First-principles data

cubic dysprosium oxide, Cl atom occupying an O lattice site (Cl_O)
functional: DD-RSH-CAM
closest chlorine–dysprosium distance, charge state +1: 2.53 Å
Cl off-site displacement, q = +1: 0.36 Å
closest chlorine–dysprosium distance, charge state 0: 2.53 Å
Cl off-site displacement, q = 0: 0.38 Å
closest chlorine–dysprosium distance, charge state -1: 2.53 Å
Cl off-site displacement, q = -1: 0.37 Å